Simulation summary

Calculations on a threefold-coordinated As with a dangling bond (bonded to three Ga) near the HfO2/GaAs(110) interface (1.2 Å into the GaAs from interface 2, the lower (110) face of GaAs against HfO2, total charge +1, reaction: As-H → bare As + H in a nearby bond) with r2SCAN + harmonic transition-state theory (remark: one path at one site in one model; the bonds that change differ from those named; a carrier stays in the bands, so the reacting atoms have another charge; only H's modes are counted; no tunnelling; not checked against measurements) yield a factor by which the forward reaction is faster with hydrogen than with deuterium at 125 °C of 2.8, a factor by which the forward reaction is faster with hydrogen than with deuterium at 400 °C of 1.9, a factor by which the reverse reaction is faster with hydrogen than with deuterium at 125 °C of 2.7 and a factor by which the reverse reaction is faster with hydrogen than with deuterium at 400 °C of 1.9.

Calculations on an unsaturated bond on a Ge atom bonded to three other Ge atoms, close to the interface of Al2O3 on Ge(001) (0.7 Å into the Ge from interface 1, the upper (001) face of Ge against Al2O3, total charge 0, reaction: Ge-H → H in one of that atom's back bonds) with r2SCAN + harmonic transition-state theory (remark: one path at one site in one model; a route with other bond changes is lower; only H's modes are counted; no tunnelling; not checked against measurements) yield a factor by which the forward reaction is faster with hydrogen than with deuterium at 125 °C of 1.5, a factor by which the forward reaction is faster with hydrogen than with deuterium at 400 °C of 1.5, a factor by which the reverse reaction is faster with hydrogen than with deuterium at 125 °C of 1.3 and a factor by which the reverse reaction is faster with hydrogen than with deuterium at 400 °C of 1.3.

Calculations on a Si dangling bond (backed by two O and one Si) near the interface of SiO2 on Si(111) (1.4 Å into the amorphous SiO2 from interface 1, total charge -1, reaction: Si-H + H in a bond of the channel → bare Si + H2) with r2SCAN + harmonic transition-state theory (remark: one path at one site in one model; the bonds that change differ from those named; a lower spin state wasn't relaxed; only H's modes are counted; no tunnelling; the same calculation in HSE06 missed its lab check) yield a factor by which the forward reaction is faster with hydrogen than with deuterium at 125 °C of 2.6, a factor by which the forward reaction is faster with hydrogen than with deuterium at 400 °C of 1.8, a factor by which the reverse reaction is faster with hydrogen than with deuterium at 125 °C of 2.4 and a factor by which the reverse reaction is faster with hydrogen than with deuterium at 400 °C of 2.1.

Calculations on an O vacancy near the interface of orthorhombic HfO2(100) on amorphous SiO2 (0.7 Å into the orthorhombic HfO2 from interface 1, total charge +2, reaction: H in the O vacancy + H on a nearby anion → the vacancy + H2) with r2SCAN + harmonic transition-state theory (remark: one path at one site in one model; only H's modes are counted; no tunnelling; not checked against measurements) yield a factor by which the forward reaction is faster with hydrogen than with deuterium at 125 °C of 3.1, a factor by which the forward reaction is faster with hydrogen than with deuterium at 400 °C of 2.2, a factor by which the reverse reaction is faster with hydrogen than with deuterium at 125 °C of 2.4 and a factor by which the reverse reaction is faster with hydrogen than with deuterium at 400 °C of 2.0.

With r2SCAN + harmonic transition-state theory, we obtain for a Si dangling bond (backed by two Si and one O) near the interface of HfSiO4 on Si(001) (0.7 Å into the Si from interface 1, the upper (001) face of Si against HfSiO4, total charge +1, reaction: Si-H + H on an anion → bare Si + H2) (remark: one path at one site in one model; the reactants have a lower arrangement; only H's modes are counted, with one too many at the saddle; no tunnelling; the same calculation in HSE06 missed its lab check) a factor by which the forward reaction is faster with hydrogen than with deuterium at 125 °C of 1.8 and a factor by which the forward reaction is faster with hydrogen than with deuterium at 400 °C of 1.3.

With r2SCAN + harmonic transition-state theory, we obtain for a Si dangling bond (backed by two Si and one O) near the interface of HfO2 on Si(001) (0.4 Å into the Si from interface 1, the upper (001) face of Si against HfO2, total charge 0, reaction: Si-H + H′2 → Si-H′ + HH′) (remark: one path at one site in one model; only H's modes are counted; no tunnelling; the same calculation in HSE06 missed its lab check) a factor by which the forward reaction is faster with hydrogen than with deuterium at 125 °C of 2.3 and a factor by which the forward reaction is faster with hydrogen than with deuterium at 400 °C of 2.1.

With r2SCAN + harmonic transition-state theory, we obtain for a Si dangling bond back-bonded to two O and one Ge near the SiO2/Ge(001) interface (1.1 Å into the amorphous SiO2 from interface 2, total charge 0, reaction: Si• + H2 → Si-H + H) (remark: one path at one site in one model; the bonds that change differ from those named; the released atom ends up bonded, not free; an end point may not be fully relaxed; the path dips below its start; only H's modes are counted; no tunnelling; the same calculation in HSE06 missed its lab check) a factor by which the forward reaction is faster with hydrogen than with deuterium at 125 °C of 4.1 and a factor by which the forward reaction is faster with hydrogen than with deuterium at 400 °C of 2.7.

Calculations on a Si₂Ge≡Ge• centre near the SiO2/relaxed Si0.75Ge0.25(001) interface (0.9 Å into the Si0.75Ge0.25 from interface 1, total charge 0, reaction: Ge• + HF → Ge-F + H) with r2SCAN + harmonic transition-state theory (remark: one path at one site in one model; the released atom ends up bonded, not free; only H's modes are counted; no tunnelling; not checked against measurements) yield a factor by which the forward reaction is faster with hydrogen than with deuterium at 125 °C of 6.4 and a factor by which the forward reaction is faster with hydrogen than with deuterium at 400 °C of 3.1.

Calculations on a near-interface oxygen vacancy at Al2O3/4H-SiC(0001) (5.4 Å into the amorphous Al2O3 from interface 1, the Si face, (0001), of 4H-SiC against Al2O3, total charge +1, reaction: H in the O vacancy → the vacancy + H on a nearby anion) with r2SCAN + harmonic transition-state theory (remark: one path at one site in one model; only H's modes are counted; no tunnelling; not checked against measurements) yield a factor by which the forward reaction is faster with hydrogen than with deuterium at 125 °C of 1.7 and a factor by which the forward reaction is faster with hydrogen than with deuterium at 400 °C of 1.5.

Calculations on a regular near-interface C-C bond in SiO2/polar-face 4H-SiC (model 4) (1.1 Å into the 4H-SiC from interface 1, the Si face, (0001), of 4H-SiC against SiO2, total charge +1, reaction: among the atoms of C-H-C, a step that breaks C-H and forms C-C and O-H) with r2SCAN + harmonic transition-state theory (remark: one path at one site in one model; a more direct path may be much lower; only H's modes are counted; no tunnelling; not checked against measurements) yield a factor by which the forward reaction is faster with hydrogen than with deuterium at 125 °C of 2.8.